DFT results

Crystal; System; Functional; Remark; Zn 1s binding energy shift without final-state effects, relative to the Zn average in the defect-free film [eV]; Defect-induced initial-state shift in the Zn 1s binding energy of the same atom [eV]
amorphous InGaZnO4; "Zn atom (neighbours O at 1.98, 2.12, 2.14 and 2.20 Å; H at 1.64 Å; nearest metal Zn at 2.69 Å; 1.64 Å from the defect) at an O vacancy holding one H (charge -1; as H on metal; the missing O was bonded to 1 In, 1 Ga and 2 Zn; nearest metals Zn at 1.9 Å, Zn at 2.1 Å, In at 2.7 Å, Ga at 2.7 Å and Zn at 3.1 Å)"; DFT (r2SCAN); "not checked against measurements; a learned potential made the glass; metals trap two of the electrons, and in HSE06 such forms are almost never as stable as charge +1; without the cell's charged background, about 0.2 eV higher per unit of positive charge; with the core hole its sign may differ"; 0.24; 0.16